DFT results

Compound & Space group & System & Method & Ionization energy [eV] \\
\hline
Ge(SeO3)2 & P21/c & (0 1 1) surface & DFT (r2SCAN) & 7.36 \\
Na5GaGe2 & P21/m & (0 0 1) surface & DFT (r2SCAN) & 2.67 \\